r2SCAN+rVV10 with HSE06 band edges gives Ir(111) deposited on corundum-type In₂O₃(011̄2) an n-SBH of 0.148 eV.
r2SCAN+rVV10 with HSE06 band edges predicts that tetragonal YSi₂(001)/tetragonal AlInAs₂(100) [zincblende (110)] (remark: this method failed a lab check: a barrier's change between two metals on one substrate) has an n-SBH of 0.894 eV and a p-SBH of 0.504 eV.
r2SCAN+rVV10 with HSE06 band edges gives monoclinic Pd₇Se₂(001)/B3 AlSb(100) (remark: this method failed a lab check: a barrier's change between two metals on one substrate) an n-SBH of 1.10 eV and a p-SBH of 0.452 eV.
r2SCAN+rVV10 with HSE06 band edges gives Pnnm PtGe2(110) on P4/nmm LaCuOSe(100), fit 4 (remark: this method failed a lab check: a barrier's change between two metals on one substrate) an n-SBH of 1.96 eV and a p-SBH of 0.661 eV.
r2SCAN+rVV10 with HSE06 band edges predicts that face-centered cubic Al(110)/cubic OsSi(110) (remark: this method failed a lab check: a barrier's change between two metals on one substrate) has an n-SBH of 0.612 eV and a p-SBH of 0.182 eV.
r2SCAN+rVV10 with HSE06 band edges predicts that cubic YH₂(111)/cubic ZrO₂(111) (remark: this method failed a lab check: a barrier's change between two metals on one substrate) has an n-SBH of 0.675 eV and a p-SBH of 4.32 eV.
r2SCAN+rVV10 with HSE06 band edges gives tetragonal CoGa₃(100)/orthorhombic perovskite BaTiO₃(100) (remark: this method failed a lab check: a barrier's change between two metals on one substrate) an n-SBH of 0.268 eV and a p-SBH of 3.25 eV.
r2SCAN+rVV10 with HSE06 band edges predicts that hexagonal Re(0001)/rhombohedral CaMgC₂O₆(101̄1) (remark: this method failed a lab check: a barrier's change between two metals on one substrate) has an n-SBH of 2.83 eV and a p-SBH of 4.37 eV.
r2SCAN with HSE06 band edges gives AlGaSb₂(110) covered by YSb (remark: this method failed a lab check: a barrier's change between two contacts on one III–V crystal; this method failed a lab check: a barrier's change between two nitrides or other such compounds on Si or Ge) an n-SBH of 0.611 eV and a p-SBH of 0.237 eV.
r2SCAN+rVV10 with HSE06 band edges gives hexagonal TaS₂(0001)/hexagonal MoTe₂(0001) (remark: this method failed a lab check: a barrier's change between two metals on one substrate) an n-SBH of 0.937 eV and a p-SBH of 0.272 eV.
r2SCAN+rVV10 with HSE06 band edges predicts that cubic Cu₃Au(110)/trigonal BaMg₂P₂(0001) (remark: this method failed a lab check: a barrier's change between two metals on one substrate) has an n-SBH of 0.381 eV and a p-SBH of 1.38 eV.
r2SCAN+rVV10 with HSE06 band edges gives fcc Cu(100)/cubic Y₂O₃(110) (remark: this method failed a lab check: a barrier's change between two metals on one substrate) an n-SBH of 2.12 eV and a p-SBH of 3.56 eV.
r2SCAN+rVV10 with HSE06 band edges predicts that Cmcm ZrGe2(010) on I41/a SrWO4(001) (remark: this method failed a lab check: a barrier's change between two metals on one substrate) has an n-SBH of 1.25 eV and a p-SBH of 4.70 eV.
r2SCAN+rVV10 with HSE06 band edges gives Cmcm SrSn(010) on P-3m1 Er2O2Se(0001) (remark: this method failed a lab check: a barrier's change between two metals on one substrate; 4f levels left out) an n-SBH of 0.299 eV and a p-SBH of 2.67 eV.
r2SCAN+rVV10 with HSE06 band edges predicts that cubic LaPb₃(111)/benitoite-type BaTiSi₃O₉(0001) (remark: this method failed a lab check: a barrier's change between two metals on one substrate) has an n-SBH of 1.50 eV and a p-SBH of 3.57 eV.
r2SCAN+rVV10 with HSE06 band edges predicts that cubic PtSn₂(110)/orthorhombic LaScO₃(001), coincidence cell 2 (remark: this method failed a lab check: a barrier's change between two metals on one substrate) has an n-SBH of 2.34 eV and a p-SBH of 3.50 eV.
r2SCAN+rVV10 with HSE06 band edges gives ζ-Fe2N-type W₂C(010)/tetragonal CuInSe₂(101) (remark: this method failed a lab check: a barrier's change between two metals on one substrate) an n-SBH of -0.00260 eV and a p-SBH of 0.744 eV.
r2SCAN+rVV10 with HSE06 band edges gives CrB-type TaB(111)/α-GaGeTe(0001) (remark: this method failed a lab check: a barrier's change between two metals on one substrate) an n-SBH of 0.186 eV and a p-SBH of 0.618 eV.
r2SCAN+rVV10 with HSE06 band edges predicts that cubic ZrRh₃(110)/tetragonal CuAlS₂(101) (remark: this method failed a lab check: a barrier's change between two metals on one substrate) has an n-SBH of 1.84 eV and a p-SBH of 1.30 eV.
r2SCAN+rVV10 with HSE06 band edges predicts that Pd(111) deposited on LaScO₃(100) has an n-SBH of 3.11 eV.
r2SCAN+rVV10 with HSE06 band edges gives CaF2-type NiSi₂(110)/tetragonal Ba₄As₂O(001) (remark: this method failed a lab check: a barrier's change between two metals on one substrate) an n-SBH of 0.806 eV and a p-SBH of 0.327 eV.
r2SCAN+rVV10 with HSE06 band edges gives body-centered cubic V(100)/L-Mg₂NF(001) (remark: this method failed a lab check: a barrier's change between two metals on one substrate) an n-SBH of 0.418 eV and a p-SBH of 3.25 eV.
r2SCAN+rVV10 with HSE06 band edges gives cubic ZrRu(110)/rhombohedral GaBO₃(101̄1) (remark: this method failed a lab check: a barrier's change between two metals on one substrate) an n-SBH of 1.76 eV and a p-SBH of 4.55 eV.
r2SCAN+rVV10 with HSE06 band edges gives Fm-3m Al(111) on P-3m1 BaMg2Sb2(0001), fit 3 (remark: this method failed a lab check: a barrier's change between two metals on one substrate) an n-SBH of 0.512 eV and a p-SBH of 0.654 eV.